Crystal  Space group  Case  Method  Remark  Electron effective mass m* [m₀]
PdCs2H4  P42/mnm, no. 136  -  PBEsol  -  1.27
AgSCO3F3  R-3  -  r2SCAN+D3(BJ)  -  1.13
CuAuCs2Se2  C2/m, no. 12  -  PBEsol  -  0.34
Ga2TeS  C2/m  sheet, 1 layer  GLLB-SC  -  0.22
AlAgMg2Se4  I-42m, no. 121  -  r2SCAN  -  0.19
ZnCd4SSe4  R3m, no. 160  -  r2SCAN  -  0.11
CaMgCu4Si2Se6Te2  Cm  -  r2SCAN  -  0.19
CdRb2F4  I4/mmm, no. 139  -  PBEsol  -  0.51
Sn2HfS6  C2/m, no. 12  -  r2SCAN  -  0.77
Ga3ScY4C4O4  Pm, no. 6  -  PBEsol  -  0.46
dialuminum triselenide  Cmc21, no. 36  -  rVV10  -  0.17
GaInSe3  P21/m, no. 11  two-dimensional structure, 2 ML  r2SCAN+D3(BJ)  -  0.31
AlGaIn2Se6  C2/c, no. 15  -  HLE16  -  0.25
RhIr3P8  P1, no. 1  -  v2-sregTM  -  1.06
Zn2BeMgTe4  P3m1, no. 156  -  HISS  doubtful  0.17
Pb2Ca2Te3S  I4/mmm, no. 139  -  r2SCAN  -  0.15